First-principles data

[GGA-PBEsol] orthorhombic ordered Al0.5In0.25Ga0.25As0.5Sb0.5 in Pmm2, orthorhombic: shear modulus (Hill average) = 30.55 GPa, Young's modulus (Hill average) = 77.83 GPa, highest zone-centre vibration of the computed cell = 331.9 cm⁻¹, energy of mixing from In3GaAs2Sb2 and Al3GaAs2Sb2 in the Pmm2 structure = 4.677 meV/atom, Poisson's ratio (Hill average) = 0.274, Vickers hardness (empirical estimate) = 4.613 GPa
[PW91] orthorhombic O4 Sn1 V1 in Cmmm, orthorhombic, (100) facet, 9.7-Å-thick slab: largest spin moment on one atom = 1.102 μB
[GGA-PBE] TaSi3C4 in P-43m (remark: doubtful): density of states within about 0.4 eV of the Fermi level = 0.386 states/eV per atom
[HSEsol] monoclinic Hf2 S3 Se3 Ti1 in Cm, monoclinic, isolated sheet, 1-layer-thick film: ionization energy = 6.16 eV